Computed values

DFT-r2SCAN predicts that Ti3N in P6_322 has a formation energy per atom of -1.08 eV per atom.

DFT-r2SCAN predicts that Ba2Pd6BSb in R-3m has a formation energy per atom of -0.62 eV per atom.

DFT-r2SCAN gives Cu2Pd9Fe in P4/mmm a formation energy per atom of -0.09 eV per atom.

r²SCAN+rVV10 predicts that In2Cd2HgBr6 in P2/m has a formation energy per atom of -0.79 eV per atom.

r²SCAN+rVV10 predicts that AgGe2AsSe6 in C2/c has a formation energy per atom of -0.17 eV per atom.

r²SCAN+rVV10 gives Cd2Ba2As2O in P6_3/mmc a formation energy per atom of -1.39 eV per atom.

r²SCAN+U predicts that Fe2CaSrO5 in Pna2_1 has a formation energy per atom of -2.44 eV per atom.

DFT-r2SCAN predicts that Zn2CaBaSi2 in P-3m1 has a formation energy per atom of -0.50 eV per atom.

DFT-r2SCAN gives Pt3SrGe2 in C2/m a formation energy per atom of -0.73 eV per atom.

r²SCAN+rVV10 gives C6H5AgN2S in P212121 a formation energy per atom of 0.07 eV per atom.

DFT-r2SCAN predicts that NbAlLi4O6 in C2 has a formation energy per atom of -2.71 eV per atom.

DFT-r2SCAN predicts that Ni7Nb6 mu phase has a formation energy per atom of -0.21 eV per atom.

r²SCAN+rVV10 gives C12H10AgN3O5 in C2 a formation energy per atom of -0.14 eV per atom.

r²SCAN+rVV10 predicts that GeI3Br4 in Amm2 has a formation energy per atom of -0.38 eV per atom.

DFT-r2SCAN gives manganese thiogallate (MnGa2S4) in I-42m a formation energy per atom of -0.91 eV per atom.

DFT-r2SCAN gives ZnZr2Sc3 in P4/mmm a formation energy per atom of -0.11 eV per atom.

r²SCAN+U+rVV10 predicts that FeMnTlCl6 in P312 has a formation energy per atom of -1.27 eV per atom.

DFT-r2SCAN predicts that La3Mg4 in I4/mmm has a formation energy per atom of -0.05 eV per atom.

DFT-r2SCAN predicts that ZnNi6W in P4/mmm has a formation energy per atom of -0.13 eV per atom.

r²SCAN+rVV10 gives Rb3Pb2CeS6 in C2/m a formation energy per atom of -1.30 eV per atom.

DFT-r2SCAN predicts that Co2LaSi2 in P4/nmm has a formation energy per atom of -0.56 eV per atom.

As measured, ZrSi2 (orthorhombic, Cmcm) has a formation enthalpy of -151.1 kJ/mol, or -0.522 eV/atom. DFT-r2SCAN predicts that zirconium disilicide (ZrSi2) in Cmmm has a formation energy per atom of -0.56 eV per atom.

DFT-r2SCAN predicts that zirconium monoboride (ZrB) in R-3m has a formation energy per atom of -0.76 eV per atom.

r²SCAN+rVV10 predicts that NaPb2AcSe4 in I4/mmm has a formation energy per atom of -1.34 eV per atom.

DFT-r2SCAN predicts that NH4FrF2 in Pnma has a formation energy per atom of -1.40 eV per atom.

r²SCAN+rVV10 predicts that PbRbIBr2 in P4/mbm has a formation energy per atom of -1.31 eV per atom.

DFT-r2SCAN predicts that CsBC3ClF9 in P2_13 has a formation energy per atom of -1.82 eV per atom.

r²SCAN+rVV10 gives Pb2Cs2Te2Se in C2/m a formation energy per atom of -0.84 eV per atom.

DFT-r2SCAN gives BaSrAg in C2/m a formation energy per atom of -0.18 eV per atom.

DFT-r2SCAN gives RhLa2 in Pnma a formation energy per atom of -0.61 eV per atom.

DFT-r2SCAN gives MgZr4(PO4)6 in Pc a formation energy per atom of -2.97 eV per atom.

r²SCAN+rVV10 gives GaLa5Te4 in I4/m a formation energy per atom of -1.64 eV per atom.